Calculated properties

- bare Ru(0001) slab, reaction Ru(tmm)(CO)3 → Ru(tmm)(CO)3* (between the inhibitors; Ru(tmm)(CO)3 = tricarbonyl(trimethylenemethane)ruthenium) at a full inhibitor layer of benzaldehyde (bound by benzaldehyde → C7H5O* + ½ H2; 2.5 per nm²), less one molecule per cell,, 1.57 nm² surface unit cell: optB88-vdW//r²SCAN+rVV10 (remark: not checked against measurements; the inhibitors move aside, over an unknown barrier) reaction energy before product desorption, relative to the separated reactants -2.08 eV
- surface reaction MoI(ads) + H(ads) → Mo(ads) + HI(ads) on Mo(321): RPBE//rev-vdW-DF2 (remark: this method puts whole depositions too far uphill) ΔE_r (each adsorbed species calculated separately) 2.59 eV